Computed values

formula & system & theory & transition-state Rh–O bond length for the bond being broken [Å] & ν_imag of the transition state (magnitude, slab frozen) [1/cm] & transition-state net Bader charge of the adsorbate [e] & ZPE correction to Ea,fwd [eV] \\
\hline
the reaction Rh(C2H4)(acac)* → Rh(C2H4)* + acac* on Rh(211) & acac: acetylacetonate & rev-vdW-DF2 & 2.97 & 51 & -0.54 & -0.02 \\